Crystal	Case	Functional	Lowest ω_opt(Γ) (< 0 if imaginary) [cm-1]
chalcopyrite SnZnAs₂	P = 2 GPa	r²SCAN	62.87